Ni5GeAs (P4/mmm), neutral As interstitial, 28-atom cell, from the pure elements by AM05 (remark: doubtful: it includes the strain energy of another functional's geometry) -> defect formation energy 2.06 eV
tetragonal Ba3Cl2Er2O5 (I4/mmm), neutral missing O atom (6-fold site), pure-element reservoirs, 24-atom supercell by r²SCAN (remark: doubtful: the cell isn't fully relaxed) -> defect formation energy 7.75 eV
Sr3Zn2Sn2 (Immm), neutral Sn interstitial, 35-atom cell, from the pure elements by HSE (remark: doubtful: it includes the strain energy of another functional's geometry) -> defect formation energy 0.54 eV
rhombohedral CuRh2Sc4Zn (R-3m), neutral missing Sc atom (8-fold site), pure-element reservoirs, 32-atom supercell by BLYP (remark: doubtful: it includes the strain energy of another functional's geometry) -> defect formation energy 1.73 eV
monoclinic Al5As5InSb (Pm), neutral Sb self-interstitial, pure-element reservoirs, 24-atom supercell by HSE (remark: doubtful: it includes the strain energy of another functional's geometry) -> defect formation energy 3.76 eV
monoclinic ordered InP0.5Sb0.5 (Pm), neutral missing In atom (site 5 of 6), pure-element reservoirs, 24-atom supercell by HSE (remark: doubtful: it includes the strain energy of another functional's geometry) -> defect formation energy 3.29 eV
cubic BRh6Sc2 (Fm-3m), neutral missing Rh atom, pure-element reservoirs, 36-atom supercell by PET-OMAD-S (machine-learned potential) -> defect formation energy 1.96 eV
rhombohedral BrSbSr2 (R-3m), neutral missing Sb atom, pure-element reservoirs, 28-atom supercell by PET-OMat-S+D3(BJ) (machine-learned potential) -> defect formation energy 3.23 eV
Nb2MoN3 (P-6m2), neutral Mo-on-Nb antisite (site 2 of 3), 48-atom cell, from the pure elements by MACE-MPA-0 (machine-learned potential) -> defect formation energy 2.05 eV
monoclinic BBrCl4Sc4 (C2/m), neutral B-on-Cl antisite defect (4-fold site), pure-element reservoirs, 30-atom supercell by BEEF-vdW (remark: doubtful: it includes the strain energy of another functional's geometry) -> defect formation energy 5.05 eV
monoclinic Al6As3P2Sb (Pm), neutral Al-on-Sb antisite defect, pure-element reservoirs, 72-atom supercell by HSE -> defect formation energy 2.62 eV
rhombohedral CaCl6In2Pb (R3), neutral In self-interstitial, pure-element reservoirs, 30-atom supercell by HSE (remark: doubtful: it includes the strain energy of another functional's geometry) -> defect formation energy 1.39 eV
tetragonal Co7NbRh2Ta2 (P4mm), neutral missing Nb atom, pure-element reservoirs, 48-atom supercell by GGA-PBEsol -> defect formation energy 4.25 eV
Ni4Ga3Ge (R3), neutral Ga-on-Ni antisite (next to 6 Ga, 1 Ge and 6 Ni), 32-atom cell, from the pure elements by HSE (remark: doubtful: it includes the strain energy of another functional's geometry) -> defect formation energy 2.16 eV
MgY2S4 (Cmc21), neutral Y-on-Mg antisite, 28-atom cell, from the pure elements by HSE (remark: doubtful: it includes the strain energy of another functional's geometry) -> defect formation energy -1.22 eV
tetragonal ordered InAs0.75Sb0.25 (I-42m), neutral missing Sb atom, pure-element reservoirs, 32-atom supercell by rMS-RPBEl (remark: doubtful: it includes the strain energy of another functional's geometry) -> defect formation energy 2.19 eV
Y4CSn2 (I4/mmm), neutral Sn vacancy, 35-atom cell, from the pure elements by LDA (remark: doubtful: it includes the strain energy of another functional's geometry) -> defect formation energy 3.71 eV
orthorhombic Ga3Y4Zn (Pmm2), neutral Zn-on-Y antisite defect (next to 6 Ga and 1 Zn), pure-element reservoirs, 32-atom supercell by HSE (remark: doubtful: it includes the strain energy of another functional's geometry) -> defect formation energy 1.95 eV
Hf5Al2N3 (R-3m), neutral C interstitial, 40-atom cell, from the pure elements by PET-MAD-S 1.6 (machine-learned potential) -> defect formation energy 0.70 eV
MoGeO4 (I41md), neutral Ge-on-Mo antisite, 24-atom cell, from the pure elements by HSE (remark: doubtful: it includes the strain energy of another functional's geometry) -> defect formation energy 0.90 eV
orthorhombic As2Ga3In3P4 (Pmm2), neutral P-on-In antisite defect (next to 2 As and 2 P), pure-element reservoirs, 24-atom supercell by LDA (remark: doubtful: it includes the strain energy of another functional's geometry) -> defect formation energy 2.10 eV
monoclinic Al3As2P (Pm), neutral P-on-Al antisite defect (site 3 of 6), pure-element reservoirs, 48-atom supercell by HSE -> defect formation energy 3.31 eV
triclinic Si5Sn (P1), neutral missing Si atom (site 6 of 10), Sn-rich limit, 36-atom supercell by HSE (remark: doubtful: it includes the strain energy of another functional's geometry) -> defect formation energy 2.46 eV
orthorhombic AlB2P3 (Pmm2), neutral missing B atom (site 3 of 3), pure-element reservoirs, 48-atom supercell by r²SCAN -> defect formation energy 2.56 eV